Formula, Space group, Method, Result
AgC4PN4F2, "Pbcm, no. 57", r²SCAN, electron effective mass m* 11.00 m0
apatite-type Pb5(PO4)3F, -, r²SCAN, bulk modulus B 73 GPa
LaSn3, P63/mmc, r²SCAN, 5d orbital population per La atom (occupied states) 2.2; centre of gravity of the occupied La 5d states with respect to the Fermi energy -2.67 eV; 4f orbital population per La atom (occupied states) 0.2; centre of gravity of the occupied La 4f states with respect to the Fermi energy -1.13 eV; 5s orbital population per Sn atom (occupied states) 1.5; centre of gravity of the occupied Sn 5s states with respect to the Fermi energy -7.00 eV
Nb2NiS6, "C2/m, no. 12", r²SCAN+rVV10, mean interband ε″ (800–2500 nm) 4.5
C2H8NO6P, "P21/c, no. 14", r²SCAN+rVV10, "effective mass of holes at 3° to the c-axis 6.4 m0; b-axis hole mass mh,b 19 m0; hole eff. mass (3° from bc-plane normal) 38 m0"
Th3PaSe4, "I4/mmm, no. 139", r²SCAN+rVV10, ⟨V_Bader⟩(Th) 23.6 Å3; ⟨V_Bader⟩(Pa) 23.4 Å3; ⟨V_Bader⟩(Se) 27.1 Å3
TiGeTe4, "Cmc21, no. 36", r²SCAN+rVV10, bulk modulus B 29 GPa
LaCu6Ga4, "P-6m2, no. 187", r²SCAN, spectral reflectance R(λ) at 450 nm 49 %; spectral reflectance R(λ) at 550 nm 62 %; spectral reflectance R(λ) at 633 nm 68 %; spectral reflectance R(λ) at 650 nm 69 %
KNaThF6, "P-3, no. 147", r²SCAN, zz component of the K electric-field-gradient tensor in its principal axis system -0.22 ×10²¹ V/m²; EFG asymmetry (K) 0.00; K quadrupolar coupling magnitude 0.314 MHz; highest-frequency K NQR line 0.157 MHz; zz component of the Na electric-field-gradient tensor in its principal axis system 1.59 ×10²¹ V/m²; EFG asymmetry (Na) 0.00
Mg2IrPt, "Fm-3m, no. 225", r²SCAN, interband ε2 at 0.5 eV 26; interband ε2 at 0.75 eV 24; interband ε2 at 1 eV 22; interband ε2 at 1.25 eV 25; interband ε2 at 1.5 eV 24; interband ε2 at 2 eV 16
C19H13CoNO5, C2/c, r²SCAN+rVV10, "b-axis hole mass mh,b 19 m0; m*h,a 40 m0"
SrIrAlSi2, "I-4m2, no. 119", r²SCAN, 5d orbital population per Ir atom (occupied states) 8.2; centre of gravity of the occupied Ir 5d states with respect to the Fermi energy -2.96 eV; 3p orbital population per Al atom (occupied states) 2.2; centre of gravity of the occupied Al 3p states with respect to the Fermi energy -4.56 eV; 3p orbital population per Si atom (occupied states) 3.1; centre of gravity of the occupied Si 3p states with respect to the Fermi energy -3.54 eV
Ca5Pd2Ga, "I4/mcm, no. 140", r²SCAN, width of the hyperbolic region 0.00 eV; mean interband ε″ (800–2500 nm) 39
La4FeGa3O12, P-1, r²SCAN+U, formation energy -3.00 eV/atom
Ba2Mg12Pt7, "P-6, no. 174", r²SCAN, formation energy -0.74 eV/atom
Ca3In3SnBi2, P-62m, r²SCAN+rVV10, interband ε2 at 0.5 eV 57; interband ε2 at 0.75 eV 47; interband ε2 at 1 eV 30; interband ε2 at 1.25 eV 27; interband ε2 at 1.5 eV 19; interband ε2 at 2 eV 16